Calculations on SrMnTiSe4 (space group Imma) (-3% biaxial strain in the (001) plane) with DFT (PBEsol) yield a longest distance from Ti to its first shell of neighbours of 2.616 Å and a strain normal to the (001) plane of 2.935 %.
With DFT (PBEsol), we obtain for alpha-PbO2-type TiO₂ ((010) biaxial strain, ε = -1.2%) a longest distance from Ti to its first shell of neighbours of 2.088 Å and a strain normal to the (010) plane of 1.279 %.
With DFT (PBE), we obtain for TiSn3O8 (space group Immm) (-1.5% uniaxial strain along [100]) a longest distance from Ti to its first shell of neighbours of 2.034 Å and a mean transverse strain of 0.537 %.
Calculations on ZrGa2-type TiAl₂ (+1.2% [100] uniaxial strain) with DFT (PBE) yield a longest distance from Ti to its first shell of neighbours of 3.030 Å and a mean transverse strain of -0.285 %.
Calculations on TiVO₄ (space group Pc) ((010) biaxial strain, ε = +1.5%) with DFT (PBEsol) yield a longest distance from Ti to its first shell of neighbours of 2.176 Å and a strain normal to the (010) plane of -1.701 %.
Calculations on TiCuAl₄ (space group Amm2) ((001) biaxial strain, ε = +1%) with DFT (PBE) yield a longest distance from Ti to its first shell of neighbours of 2.870 Å and a strain normal to the (001) plane of -0.842 %.
Calculations on HfTiGe2Si2 (space group F222) (+0.8% biaxial strain in the (010) plane) with DFT (PBE) yield a longest distance from Ti to its first shell of neighbours of 2.926 Å and a strain normal to the (010) plane of -0.219 %.
Calculations on Pb2ZrTiO6 (space group Pmm2) (+1.2% biaxial strain in the (010) plane) with DFT (PBE) yield a longest distance from Ti to its first shell of neighbours of 2.082 Å and a strain normal to the (010) plane of -0.814 %.
With r2SCAN meta-GGA, we obtain for NbTi3O8 (space group Pmm2) (-1.2% biaxial strain in the (010) plane) a longest distance from Ti to its first shell of neighbours of 2.034 Å and a strain normal to the (010) plane of 1.367 %.
Calculations on TiMo (space group Cmmm) (4 GPa) with DFT (PBE) yield a longest distance from Ti to its first shell of neighbours of 3.153 Å and a change in volume of -2.155 %.
Calculations on Ti₃VO₈ (space group C2/m) ((100) biaxial strain, ε = +1.5%) with DFT (PBEsol) yield a longest distance from Ti to its first shell of neighbours of 1.984 Å and a strain normal to the (100) plane of -1.896 %.
With r2SCAN meta-GGA, we obtain for TiCoNi2Al2 (space group Amm2) (+0.8% uniaxial strain along [010]) a longest distance from Ti to its first shell of neighbours of 3.087 Å and a mean transverse strain of -0.263 %.
With DFT (PBEsol), we obtain for Al₂TiO₅ (space group Cmc2₁) (+2% [010] uniaxial strain) a longest distance from Ti to its first shell of neighbours of 2.172 Å and a mean transverse strain of -0.493 %.
Calculations on ordered Zr₀.₅Ti₀.₅Si₂ (space group F222) (+1.2% [100] uniaxial strain) with DFT (PBE) yield a longest distance from Ti to its first shell of neighbours of 3.303 Å and a mean transverse strain of -0.179 %.
With DFT (PBE), we obtain for Bi₂TiFeO₆ (space group Amm2) ((001) biaxial strain, ε = -4.5%) a longest distance from Ti to its first shell of neighbours of 1.868 Å and a strain normal to the (001) plane of 7.434 %.